When an O atom (bonded to 2 In and 2 Zn; to 1 In and 2 Zn without the defect; 3.63 Å from the defect) at an O vacancy (charge 0; the missing O was bonded to 3 In; nearest metals In at 1.9 Å, In at 2.1 Å, In at 2.4 Å, Ga at 3.3 Å and Ga at 3.6 Å) in low-density amorphous InGaZnO4 (4.75 g/cm³) is calculated with r2SCAN (remark: such values missed their lab check; a learned potential made the glass), the quadrupole coupling C_Q of ¹⁷O is -2.23 MHz and the field-gradient asymmetry η is 0.49.